Computed values

## Sn4TiSSe9 (P3m1)
PBEsol+DMFT results
maximum PM-phase persistent d-shell moment: 0.000 μB
maximum short-time (τ = 0) d-shell moment: 1.417 μB

## VRh (P4/mmm, no. 123)
PBEsol+DMFT results
maximum PM-phase persistent d-shell moment: 0.400 μB
maximum short-time (τ = 0) d-shell moment: 1.927 μB
quasiparticle mass enhancement: 1.378

## Hf4MoCN4 (I4mm, no. 107)
PBEsol+DMFT results
maximum PM-phase persistent d-shell moment: 0.369 μB
maximum short-time (τ = 0) d-shell moment: 1.665 μB
quasiparticle mass enhancement: 1.198

## Fe3Pd2Ni (Imma, no. 74)
PBEsol+DMFT results
maximum PM-phase persistent d-shell moment: 2.683 μB
maximum short-time (τ = 0) d-shell moment: 2.854 μB

## Ti2NiZn5 (I4/mmm, no. 139)
PBEsol+DMFT results
maximum PM-phase persistent d-shell moment: 0.433 μB
maximum short-time (τ = 0) d-shell moment: 1.761 μB
quasiparticle mass enhancement: 1.414

## HfWMn4 (F-43m, no. 216), uniaxially strained by +4.5% along [111]
PBEsol+DMFT results
maximum PM-phase persistent d-shell moment: 0.855 μB
maximum short-time (τ = 0) d-shell moment: 2.196 μB
quasiparticle mass enhancement: 1.692

## RuRhCo6 (Pmm2, no. 25)
PBEsol+DMFT results
maximum PM-phase persistent d-shell moment: 0.783 μB
maximum short-time (τ = 0) d-shell moment: 1.633 μB
quasiparticle mass enhancement: 2.003

## Fe5Co2Ni (F222, no. 22)
PBEsol+DMFT results
maximum PM-phase persistent d-shell moment: 1.514 μB
maximum short-time (τ = 0) d-shell moment: 2.263 μB
quasiparticle mass enhancement: 2.967